First-principles data

rev-vdW-DF2//r²SCAN+rVV10 gives the reaction RuCp2 → C10H9Ru* + H* (by C-H scission, on the surface's metal atoms; RuCp2 = bis(cyclopentadienyl)ruthenium) at a full inhibitor layer of trimethoxy(propyl)silane (bound by Si(nPr)(OMe)3 → SiC5H13O2* + CH3O*; 1.7 per nm²), less one molecule per cell, on clean TiN(100) surface (1.78 nm² cell) (remark: not checked against measurements; from a constrained structure, not a true saddle) a transition-state energy (relative to the separated reactants) of -0.03 eV, an activation barrier (from the adsorbed state) of 0.72 eV and a shift of the transition-state energy by the inhibitor (inhibited less uninhibited surface, each at its best site) of -0.86 eV.
HSE06-D3(BJ)//r²SCAN+rVV10 predicts that the reaction O-[C5H13O2Si]* + Hf(OtBu)4 → O-Hf(OtBu)3* + [C5H13O2Si]OtBu (Hf(OtBu)4 = tetrakis(tert-butoxo)hafnium) at a full inhibitor layer of trimethoxy(propyl)silane (bound by Si(nPr)(OMe)3 + H* → SiC5H13O2* + CH4O; 2.8 per nm²), less one molecule per cell, on amorphous SiO$_2$ film surface with an areal OH density of 4.1/nm² (1.45 nm² cell) (remark: not checked against measurements; an unconfirmed saddle; one patch of a glass that a learned potential made; the slab has a lower form) has a transition-state energy (relative to the separated reactants) of 1.64 eV.
r²SCAN+rVV10 predicts that the reaction N-H* + Hf(NO3)4 → N-Hf(NO3)3* + HNO3 at a full inhibitor layer of acetylacetone (enol) (bound by Hacac + NH2* → C5H7O2* + NH3; 3.4 per nm²) on a-Si$_3$N$_4$ with an areal density of 4.3 per nm² for NH$_2$ and 4.3 per nm² for NH (1.16 nm² cell) (remark: not checked against measurements; from a constrained structure, not a true saddle; its edge-sharing tetrahedra may be unusually reactive; one patch of a glass that a learned potential made; the slab has a lower form) has a transition-state energy (relative to the separated reactants) of 3.45 eV, an activation barrier (from the adsorbed state) of 5.11 eV and a shift of the transition-state energy by the inhibitor (inhibited less uninhibited surface, each at its best site) of 4.23 eV.
optB88-vdW//r²SCAN+rVV10 predicts that the reaction HfI4 → HfI3* + I* at a full inhibitor layer of butanethiol (bound by BuSH → C4H9S* + ½ H2; 5.7 per nm²), less one molecule per cell, on clean (0001) surface of ruthenium (1.57 nm² cell) (remark: not checked against measurements; the top may be a constrained point on the way into the layer) has a transition-state energy (relative to the separated reactants) of 2.49 eV and a shift of the transition-state energy by the inhibitor (inhibited less uninhibited surface, each at its best site) of 7.13 eV.
PBE0-D3(BJ) on r²SCAN+rVV10 geometries gives the reaction Si-O + HBr → Si-Br + H-O of one molecule with one Si-O bond in organosilicate glass (SiCOH) with CH2 as a quarter of its bridges (modelled as Si32C16O48H32) (mean over 3 typical bonds) (remark: barely checked against measurements; the glass is a bond-switching model; probably about 0.2 eV too low, to judge by coupled cluster on molecules; at some sites the attacked bond doesn't fully break) a transition-state energy (relative to the free gas and the empty glass) of 1.48 eV and an activation barrier (from the molecule's lowest state beside the bond) of 1.44 eV.
r²SCAN+rVV10 predicts that the reaction Si-C + NH3 → Si-NH2 + H-C of one molecule with one Si-C bond in amorphous SiOCN (hydrogen content 11 at.%, cell composition Si$_{40}$O$_{40}$N$_{18}$C$_{10}$H$_{14}$) (lowest found in a search over such bonds) (remark: barely checked against measurements; the glass is a bond-switching model; probably about 0.2 eV too low, to judge by coupled cluster on molecules) has a transition-state energy (relative to the free gas and the empty glass) of 0.21 eV.
rev-vdW-DF2//r²SCAN+rVV10 gives the reaction MoCl5 → MoCl4* + Cl* at a full inhibitor layer of 1-hexyne (bound by BuCCH → C6H9* + ½ H2; 5.4 per nm²) on clean (110) surface of tungsten (1.48 nm² cell) (remark: not checked against measurements; an unconfirmed saddle; the top may be a constrained point on the way into the layer) a transition-state energy (relative to the separated reactants) of 0.82 eV and a shift of the transition-state energy by the inhibitor (inhibited less uninhibited surface, each at its best site) of 6.96 eV.
optB88-vdW//r²SCAN+rVV10 gives the reaction O-H* + HfCl4 → O-HfCl3* + HCl at a full inhibitor layer of pyrrole (bound by pyrrole + OH* → C4H4N* + H2O; 3.3 per nm²), less one molecule per cell, on amorphous HfO$_2$ film surface with an areal OH density of 6.7/nm² (1.19 nm² cell) (remark: not checked against measurements; one patch of a glass that a learned potential made) a transition-state energy (relative to the separated reactants) of -0.81 eV, an activation barrier (from the adsorbed state) of 1.34 eV, a shift of the transition-state energy by the inhibitor (inhibited less uninhibited surface, each at its best site) of 0.68 eV, a reaction energy (from the separated reactants to the adsorbed products) of -1.02 eV and a reaction energy (from the separated reactants to the separated products) of -0.74 eV.
HSE06-D3(BJ)//r²SCAN+rVV10 gives the ligand transfer F* + Zn(C2H5)2 → C2H5* + ZnF(C2H5), which hands C2H5 to a top Zn atom (originally bonded to 4 F and 1 O) on fluorinated wurtzite ZnO(10$\bar{1}$0) with 11.9 F/nm² (1.34 nm² cell) (remark: r2SCAN+rVV10 missed its lab check on barriers; other bonds change too; the saddle may be that of another motion; the surface is metastable, as it has a lower form) a transition-state energy (relative to the separated reactants) of -0.42 eV and a reverse barrier (from an intermediate) of 0.11 eV.
r²SCAN+rVV10 predicts that the reaction [C4H9S]* + HfCl4 → Cl* + [C4H9S]HfCl3 at a full inhibitor layer of butanethiol (bound by BuSH → C4H9S* + H*; 5.1 per nm²), less one molecule per cell, on bare C54-TiSi2(001) (1.57 nm² cell) (remark: not checked against measurements; from a constrained structure, not a true saddle; the products lie above the transition state; the slab has a lower form; the top may be a constrained point on the way into the layer) has a transition-state energy (relative to the separated reactants) of -0.14 eV.
rev-vdW-DF2 on r²SCAN+rVV10 geometries predicts that the reaction Si-CH3 + H2 → Si-H + CH4 of one molecule with one Si-CH3 bond in p-OSG (SiCOH) with 2 CH3 per 3 Si (cell composition Si$_{27}$C$_{18}$O$_{45}$H$_{54}$) (at one 1.84 Å bond picked for a low transition state, with the attacked Si bonded to 3 O and 1 C, and the leaving C to 3 H and 1 Si at angles of 110°, 111° and 111° to the bond) (remark: barely checked against measurements; the glass is a bond-switching model; other bonds change too; probably about 0.2 eV too low, to judge by coupled cluster on molecules) has a transition-state energy (relative to the free gas and the empty glass) of 2.89 eV and an activation barrier (from the molecule's lowest state beside the bond) of 2.97 eV.
rev-vdW-DF2 on r²SCAN+rVV10 geometries predicts that the reaction Si-O + HBr → Si-Br + H-O of one molecule with one Si-O bond in Si$_{22}$C$_{22}$O$_{33}$H$_{66}$ supercell representing low-k OSG (SiCOH) with one terminal methyl per Si (at one 1.64 Å bond picked for a low transition state, with the attacked Si bonded to O at 1.62, O at 1.64, O at 1.65 and C at 1.84 Å, and the leaving O to 2 Si at an angle of 127° to the bond) (remark: barely checked against measurements; the glass is a bond-switching model; probably about 0.2 eV too low, to judge by coupled cluster on molecules) has a transition-state energy (relative to the free gas and the empty glass) of 0.69 eV and an activation barrier (from the molecule's lowest state beside the bond) of 1.19 eV.